* In₃Sb₂As (I4/mmm, No. 139): hybrid DFT (HSE06) (remark: doubtful: it includes the strain energy of another functional's geometry) ΔEf -0.01 eV atom⁻¹
* intermetallic MoAu₅ (P2/m, No. 10), +1.6% biaxial strain in the (001) plane: HISS total magnetic moment per atom 0.00 μB/atom
* NbSn₂Se₆ (niobium tin selenide) (C2/m, No. 12): rev-vdW-DF2 ΔEf -0.46 eV atom⁻¹
* C₂H₃As (Cmc2₁, No. 36): vdW-DF-cx cell volume per atom 13.8 Å³ per atom
* Pb₂FeH₆ (lead iron hydride) (Fm-3m, No. 225): PET-OMat-S (machine-learned potential) (remark: without LO-TO splitting) highest phonon wavenumber at q = 0 (without LO–TO splitting) 1615 cm-1
* SrMoPO₂ (P4/mmm, No. 123), at 4 GPa: DFT (PBEsol) DOS near EF (about ±0.2 eV) 0.307 states/eV per atom
* Sn₂Se₃ (tin sesquiselenide) (R-3m, No. 166): PET-OMat-S (machine-learned potential) (remark: doubtful: it includes the strain energy of another functional's geometry) ΔEf -0.35 eV atom⁻¹
* CdHg3S2Te2 (R3m), -2% uniaxial strain along [1-100]: vdW-DF-C09 theoretical energy band gap 0.00 eV